C8H4CuN4NiS4 (P4_2/mmc) (300 K) was studied in r²SCAN+rVV10, where its phonon frequency at 50% of cumulative κ_lat (grain size 100 nm) equals 62 1/cm and its phonon frequency at 90% of cumulative κ_lat (grain size 100 nm) equals 216 1/cm.